Computed values

| formula | functional | remark | result |
|---|---|---|---|
| rhombohedral Al2O3 (0001) covered by YH2 (111) | r²SCAN+rVV10 | this method failed a lab check: work of separation | work of separation (WoS) 1.01 J/m² |
| Fm-3m Pt(111) on Pnma YCuS2(100) | r²SCAN+rVV10 | this method failed a lab check: work of separation | work of separation (WoS) 1.80 J/m² |
| ZnSe (100) covered by tetragonal YSi2 (001) | r²SCAN+rVV10 | this method failed a lab check: work of separation | work of separation (WoS) 1.43 J/m² |
| C2/c Ta6S(100) on Fm-3m HfO2(110) | r²SCAN+rVV10 | this method failed a lab check: work of separation | work of separation (WoS) 2.15 J/m² |
| Cr(110) on KBr(110) (rock salt structure) | r²SCAN+rVV10 | this method failed a lab check: a work of adhesion's change between two substrates | interfacial cleavage energy 0.64 J/m²; interfacial work of adhesion (bounded above by 2γ of the metal) 0.64 J/m²; Young's contact angle 143 ° |
| ZrS3 (001) covered by YMg (110) | r²SCAN+rVV10 | this method failed a lab check: work of separation | work of separation (WoS) 2.77 J/m² |
| LiAlGe (110) covered by V (110) | r²SCAN+rVV10 | this method failed a lab check: work of separation | work of separation (WoS) 3.31 J/m² |
| Cu (111) on a rutile-structured TiO2 (101) substrate | r²SCAN+rVV10 | this method failed a lab check: a work of adhesion's change between two substrates | interfacial cleavage energy 1.05 J/m²; interfacial work of adhesion (bounded above by 2γ of the metal) 1.05 J/m²; Young's contact angle 116 ° |
| Pm-3m FeNi3(111) on P6/mmm YCu5(0001) | r²SCAN+rVV10 | - | work of separation (WoS) 3.83 J/m²; shortest interfacial contact distance 2.48 Å; contact potential difference 1.00 eV |
| IrF3 (01-12) covered by Si2N2O (110) | r²SCAN+rVV10 | - | work of separation (WoS) 2.15 J/m²; shortest interfacial contact distance 1.79 Å; interface dipole -1.28 eV |
| Pm-3m SrMnO3(100) on F-43m BN(100) | r²SCAN+rVV10 | - | work of separation (WoS) 4.35 J/m²; shortest interfacial contact distance 1.36 Å; interface dipole 1.34 eV |
| Fd-3m SrPd2(110) on I4/mmm TiH2(112) | r²SCAN+rVV10 | - | work of separation (WoS) 2.28 J/m²; shortest interfacial contact distance 1.85 Å; contact potential difference 0.56 eV |
| TiCoSb (110) covered by TiSi2 (010) [Cmcm] | r²SCAN+rVV10 | this method failed a lab check: work of separation | work of separation (WoS) 2.86 J/m² |
| P21/m MoTe2(001) on Pnma NiGe(001) | r²SCAN+rVV10 | - | work of separation (WoS) 0.73 J/m²; shortest interfacial contact distance 2.62 Å; contact potential difference 0.09 eV |
| Pb2O3 (10-1) covered by MnO2 (100) | r²SCAN+rVV10 | - | work of separation (WoS) 1.23 J/m²; shortest interfacial contact distance 1.87 Å; interface dipole 1.61 eV |
| K (110) on a TiB (210) substrate | r²SCAN+rVV10 | - | interfacial cleavage energy 1.01 J/m²; interfacial work of adhesion (bounded above by 2γ of the metal) 0.26 J/m²; Young's contact angle 0 °; metal–substrate distance 2.59 Å |
| Pd (001) on a HfSiO4 (100) substrate | r²SCAN+rVV10 | this method failed a lab check: a work of adhesion's change between two substrates | interfacial cleavage energy 1.10 J/m²; interfacial work of adhesion (bounded above by 2γ of the metal) 1.10 J/m²; Young's contact angle 118 ° |
| Pt(111) on CaF2(110) (fluorite structure) | r²SCAN+rVV10 | this method failed a lab check: a work of adhesion's change between two substrates | interfacial cleavage energy 0.58 J/m²; interfacial work of adhesion (bounded above by 2γ of the metal) 0.58 J/m²; Young's contact angle 136 ° |
| La2SiO5 (10-1) covered by Sc2Te3 (001) | r²SCAN+rVV10 | - | work of separation (WoS) 1.00 J/m²; shortest interfacial contact distance 2.01 Å; interface dipole 1.32 eV |
| SrIn2P2 (0001) covered by Ru7B3 (0001) | r²SCAN+rVV10 | this method failed a lab check: work of separation | work of separation (WoS) 3.87 J/m² |
| MgAl2C2 (0001) covered by YbHg (111) | r²SCAN+rVV10 | this method failed a lab check: work of separation | work of separation (WoS) 1.29 J/m² |
| P63/mcm Y5Si3(0001) on Pm-3m TiRu(111) | r²SCAN+rVV10 | - | work of separation (WoS) 3.93 J/m²; shortest interfacial contact distance 2.40 Å; contact potential difference -0.43 eV |
| Y2O3 (110) covered by Bi4Si3O12 (110) | r²SCAN+rVV10 | - | work of separation (WoS) 1.53 J/m²; shortest interfacial contact distance 2.13 Å; interface dipole 1.12 eV |
| Cs2HgO2 (110) covered by ZnSe (110) | r²SCAN+rVV10 | - | work of separation (WoS) 0.52 J/m²; shortest interfacial contact distance 1.94 Å; interface dipole 2.56 eV |